{"formula": "CoCl2 (10-14)", "case": "reaction Co* + N2H4(g) → Co(N2H4)* at a top Co atom (originally bonded to 5 Cl), 1.49 nm² cell", "xc": "r2SCAN+rVV10", "remark": "not checked against measurements", "reaction energy ΔE for taking up the ligand [eV]": -1.26}
{"formula": "Ni2Al3", "sg": "P-3m1, No. 164", "case": "vacancy-mediated migration of Ta, on Ni's site, paired with a vacancy of Ni, rich limits set by the pure elements or spontaneous vacancies, ignoring other compounds", "xc": "PBEsol on r2SCAN geometries", "remark": "the same calculation in r2SCAN missed its lab check; may not be converged with the cell's size; an upper bound; diffusion in real samples may be far faster", "Ni-rich activation energy for diffusion via equilibrium vacancies [eV]": 2.89, "Al-rich activation energy for diffusion via equilibrium vacancies [eV]": 1.34}
{"formula": "Ge•(O₂Ge) dangling bond near the Ge(001)/GeO2 boundary in interface model 2", "case": "1.1 Å into the amorphous GeO2 from interface 1, total charge 0, reaction: Ge-H + H2O → Ge-OH + H2", "xc": "RPBE + transition-state theory with a kT/h prefactor", "remark": "one path at one site in one model; an end point may not be fully relaxed; not checked against measurements", "log10 of the forward rate constant (s⁻¹) from the ZPE-corrected barrier at 125 °C": -5.6, "log10 of the forward rate constant (s⁻¹) from the ZPE-corrected barrier at 400 °C": 2.2, "log10 of the ZPE-corrected reverse rate constant in s⁻¹ at 125 °C": -1.9, "log10 of the ZPE-corrected reverse rate constant in s⁻¹ at 400 °C": 4.4}
{"formula": "theta-alumina", "sg": "C2/m, No. 12", "case": "Mg-Si pair (Mg_Al–Si_Al), charge +1, spin 1/2, on the Al site with 4 O at a mean 1.77 Å and the Al site with 6 O at a mean 1.93 Å, about C1 symmetry, nucleus: O with 2 Al at 1.83 to 1.96 Å and 1 Mg at 2.12 Å, with the most spin", "xc": "DFT-HSE06", "remark": "HSE06, which gave the structure, may spread the hole too far", "¹⁷O A_iso [MHz]": -50.0, "A_dip(¹⁷O) (A∥ = A_iso + 2A_dip) [MHz]": -121, "e²qQ/h for ¹⁷O [MHz]": -13.8, "asymmetry of the EFG tensor": 0.30, "net spin within the atom's Voronoi cell [electrons]": 0.800, "s-projected spin magnetization within the atom's PAW sphere [electrons]": 0.012}
{"formula": "a Si dangling bond (backed by three Si) near the interface of SiO2 on Si(001) (model 3)", "case": "0.8 Å into the Si from interface 2, total charge 0, reaction: Si• + HCl → Si-Cl + H", "xc": "DFT-r2SCAN", "remark": "one path at one site in one model; the start was held apart, and is no minimum; the released atom ends up bonded, not free; may include a change elsewhere in the stack; not checked against measurements", "ΔE‡ (forward) [eV]": 0.51, "reaction energy (negative = exothermic) [eV]": -0.60}
{"formula": "near-interfacial V_O in an amorphous La2O3/SiO2 bilayer, both layers amorphous", "case": "1.2 Å into the amorphous SiO2 from interface 1, total charge 0, reaction: Si-Si + H2 → Si-H + H-Si", "xc": "r2SCAN + harmonic transition-state theory", "remark": "one path at one site in one model; may include a change elsewhere in the stack; only H's modes are counted; no tunnelling; not checked against measurements", "H/D KIE for the forward step at 125 °C": 1.8, "H/D KIE for the forward step at 400 °C": 1.9, "H/D KIE for the reverse step at 125 °C": 2.7, "H/D KIE for the reverse step at 400 °C": 1.9}
{"formula": "reaction Ru(CH2CHCH2)2(cod)* → Ru(CH2CHCH2)2* + cod* on Ru(0001) precovered with 10.1 H per nm²", "case": "1.59 nm² cell, cod: 1,5-cyclooctadiene", "xc": "optB88-vdW//rev-vdW-DF2", "remark": "the same calculation in rev-vdW-DF2 missed its lab check on clean surfaces' barriers; the search may have missed a lower arrangement of the layer; DFT didn't follow the whole path; the clean surface's value is doubtful; it binds differently on the clean surface", "change in apparent activation energy relative to the clean surface, both measured from the gas phase [eV]": 0.31}
{"formula": "aluminum nitride (AlN)", "case": "Ge-N pair (Ge_Al–N_i), charge -1, spin 1/2, about Cs symmetry, nucleus: Al with 4 N at 1.89 to 1.91 Å, 2.72 Å from the atom with the most spin, mean of 2 alike", "xc": "DFT-HSE06", "remark": "this charge is never the stable one", "quadrupole coupling constant C_Q(²⁷Al) [MHz]": -1.71, "asymmetry of the EFG tensor": 0.78, "net spin within the atom's Voronoi cell [electrons]": 0.043, "s-projected spin magnetization within the atom's PAW sphere [electrons]": -0.001, "atomic p spin population ρ_p (PAW sphere) [electrons]": 0.002, "d-orbital spin population in the atom's PAW sphere [electrons]": 0.006}
{"formula": "β-ZrF4(100) with one added ZrF4 unit", "case": "reaction Zr(OCH3)3* + F* → ZrF(OCH3)3(g) at the added Zr atom (originally bonded to 6 F), 1.54 nm² cell", "xc": "r2SCAN+rVV10", "remark": "not checked against measurements", "energy required for desorption of the etch product [eV]": 3.14}
{"formula": "gallium nitride (GaN)", "case": "Ag in an interstitial position (Ag_i), charge +2, spin 1/2, about Cs symmetry, nucleus: Ga with 4 N at 1.90 to 1.95 Å, 1.9 Å from the atom with the most spin", "xc": "DFT-HSE06", "⁶⁹Ga quadrupole coupling constant [MHz]": 17.7, "asymmetry of the EFG tensor": 0.33, "net spin within the atom's Voronoi cell [electrons]": -0.006, "s-projected spin magnetization within the atom's PAW sphere [electrons]": -0.005, "atomic p spin population ρ_p (PAW sphere) [electrons]": -0.011, "d-orbital spin population in the atom's PAW sphere [electrons]": 0.007}
{"formula": "reaction SiH3N(CH3)2* → N(CH3)2* + SiH3* on Si-terminated IrSi(011) (axes b < a < c) precovered with 19.1 Ir per nm²", "case": "1.57 nm² cell", "xc": "harmonic transition-state theory on r2SCAN+rVV10//rev-vdW-DF2", "remark": "the same calculation in rev-vdW-DF2 missed its lab check on clean surfaces' barriers; it may split as it lands; only an estimate, as no saddle converged; may be too fast, as any rise to the separated fragments isn't counted; a reactant or product has no intact minimum; further bonds break past the saddle", "log10(k_f/s⁻¹) at 200 °C": 12.8, "log10(k_f/s⁻¹) at 300 °C": 12.7, "log10(k_f/s⁻¹) at 400 °C": 12.6}
{"formula": "HZO (HfZrO4)", "sg": "Pc, No. 7", "case": "Ta-vacancy pair (Ta_Hf–V_O), polar orthorhombic phase, Hf and Zr in alternate (001) planes, charge -3, on the O site with 2 Zr at 2.04 to 2.16 Å and 1 Hf at 2.13 Å, atom: Zr with 6 O at 2.20 to 2.48 Å and 1 Ta at 2.79 Å, 1.8 Å from the defect", "xc": "DFT-r2SCAN", "ground-state partial charge on zirconium from Bader analysis [e]": 2.04, "change in Zr Bader charge relative to the perfect crystal [e]": -0.63}